According to ωB97X-D3(BJ), gaseous GaMe2(OSiMe3)⁻ (doublet, anion of: dimethyl(trimethylsiloxo)gallium) has a Hirshfeld spin population on the trimethylsiloxo ligand of 0.09.
According to ωB97X-D3(BJ), gaseous InCl2(OSiMe3)⁺ (doublet, cation of: dichloro(trimethylsiloxo)indium) has a Hirshfeld spin population on the trimethylsiloxo ligand of 1.